polar AbA BcB configuration of parallel bilayer WSe₂, -2% equibiaxial strain, bottom-up stacking notation, uppercase anions; rev-vdW-DF2 (remark: not checked against measurements); electrostatic potential difference (vacuum above minus vacuum below) -44.9 mV; rigid-layer shear (C) mode frequency 14.4 cm^-1; rigid-layer compressional mode frequency 25.0 cm^-1; energy spacing between the highest and second-highest valence bands at K 52 meV; interlayer electrostatic potential difference (top minus bottom, averaged over each layer's atoms) -42.6 mV
antiparallel PtS₂/GaS heterobilayer with AbbA BaC stacking (PtS₂ on top), sites labeled bottom to top, uppercase for anions and lowercase for cations, strained to the same lattice parameter; rev-vdW-DF2 (remark: not checked against measurements); electrostatic potential difference (vacuum above minus vacuum below) -113.9 mV; rigid-layer shear (C) mode frequency 15.1 cm^-1; rigid-layer compressional mode frequency 30.3 cm^-1
a bilayer of α-In2Se3-type Ga2S3 (fourfold side down) in AbBcA AcCbA stacking, sites lettered from the bottom, anions in capitals; HSE06-D3(BJ) on r²SCAN+rVV10 geometries (remark: not checked against measurements); electrostatic potential difference (vacuum above minus vacuum below) -3316.7 mV
a bilayer of α-In2Se3-type In2S3 (fourfold side down) midway between AbBcA BcCaB and AbBcA CaAbC stacking, sites lettered from the bottom, anions in capitals; HSE06-D3(BJ) on r²SCAN+rVV10 geometries (remark: not checked against measurements; a layer's own planes slip at some shifts, so it may keep its form only by symmetry); electrostatic potential difference (vacuum above minus vacuum below) -3376.6 mV
bilayer of PtSSe (S-Pt-Se from the bottom) on H-MoTe2 in AbA AbC stacking, sites labeled bottom to top, uppercase for anions and lowercase for cations, strained to the same lattice parameter; optB86b-vdW (remark: not checked against measurements); electrostatic potential difference (vacuum above minus vacuum below) 507.4 mV
parallel bilayer of GaSe-type AlTe on InSe in AbbA AbbA stacking, sites labeled bottom to top, uppercase for anions and lowercase for cations, strained to the same lattice parameter; optB86b-vdW (remark: not checked against measurements); electrostatic potential difference (vacuum above minus vacuum below) 114.9 mV
parallel vdW bilayer with the lower MoS₂ layer on AbA sites and the upper WS₂ layer on BcB sites, sites labeled bottom to top, uppercase for anions and lowercase for cations, strained to the same lattice parameter; rev-vdW-DF2 (remark: not checked against measurements); electrostatic potential difference (vacuum above minus vacuum below) -25.2 mV; rigid-layer shear (C) mode frequency 20.0 cm^-1; rigid-layer compressional mode frequency 33.5 cm^-1
a bilayer of α-In2Se3-type Ga2Se3 (fourfold side down) on α-In2Se3-type Ga2Se3 (fourfold side up) in AcBbA BcCaB stacking, sites lettered from the bottom, anions in capitals; HSE06-D3(BJ) on r²SCAN+rVV10 geometries (remark: not checked against measurements); electrostatic potential difference (vacuum above minus vacuum below) -13.9 mV
antiparallel HfS₂ homobilayer with the stacking sequence AbC AcB, out-of-plane pressure of 4 GPa, stacking labeled bottom to top, anions in uppercase; rev-vdW-DF2 (remark: not checked against measurements); electrostatic potential difference (vacuum above minus vacuum below) 42.0 mV; rigid-layer shear (C) mode frequency 22.3 cm^-1; rigid-layer compressional mode frequency 52.3 cm^-1; interlayer electrostatic potential difference (top minus bottom, averaged over each layer's atoms) 28.3 mV
an antiparallel bilayer of Bi2Se3 on InSe in AbbA AcBaC stacking, sites lettered from the bottom, anions in capitals, strained to a common lattice; optB86b-vdW (remark: not checked against measurements); electrostatic potential difference (vacuum above minus vacuum below) -38.6 mV
antiparallel bilayer of WSi2N4 on MoSi2N4 in AbBcBbA AcCbCcA stacking, sites labeled bottom to top, uppercase for anions and lowercase for cations, strained to the same lattice parameter; HSE06-D3(BJ) on r²SCAN+rVV10 geometries (remark: not checked against measurements); electrostatic potential difference (vacuum above minus vacuum below) 0.2 mV
a bilayer of α-In2Se3 (fourfold side down) in AbBcA CaAbC stacking, sites lettered from the bottom, anions in capitals; optB86b-vdW (remark: not checked against measurements; rough, as the gap is nearly or fully closed; a layer's own planes slip at some shifts, so it may keep its form only by symmetry); electrostatic potential difference (vacuum above minus vacuum below) -1918.2 mV; rigid-layer shear (C) mode frequency 11.3 cm^-1; rigid-layer compressional mode frequency 22.0 cm^-1
a parallel bilayer of BN in Ab Bc stacking, at +2% biaxial strain, sites lettered from the bottom, anions in capitals; optB86b-vdW (remark: not checked against measurements); electrostatic potential difference (vacuum above minus vacuum below) 154.0 mV; rigid-layer shear (C) mode frequency 36.8 cm^-1; rigid-layer compressional mode frequency 87.7 cm^-1; interlayer electrostatic potential difference (top minus bottom, averaged over each layer's atoms) 149.3 mV
180°-twisted heterobilayer of HfSe₂ atop ZrSe₂ with the stacking sequence AbC AcB, sites labeled bottom to top, uppercase for anions and lowercase for cations, strained to the same lattice parameter; optB86b-vdW (remark: not checked against measurements); electrostatic potential difference (vacuum above minus vacuum below) 119.3 mV; rigid-layer shear (C) mode frequency 13.0 cm^-1; rigid-layer compressional mode frequency 29.7 cm^-1
bilayer of WSSe (S-W-Se from the bottom) on MoSSe (S-Mo-Se from the bottom) in AbA CaC stacking, sites labeled bottom to top, uppercase for anions and lowercase for cations, strained to the same lattice parameter; optB86b-vdW (remark: not checked against measurements); electrostatic potential difference (vacuum above minus vacuum below) 1475.6 mV; rigid-layer shear (C) mode frequency 16.5 cm^-1; rigid-layer compressional mode frequency 29.8 cm^-1
bilayer of MoSSe (S-Mo-Se from the bottom) midway between AbA BcB and AbA CaC stacking, site order: bottom to top, uppercase = anion; HSE06-D3(BJ) on r²SCAN+rVV10 geometries (remark: not checked against measurements); electrostatic potential difference (vacuum above minus vacuum below) 1500.5 mV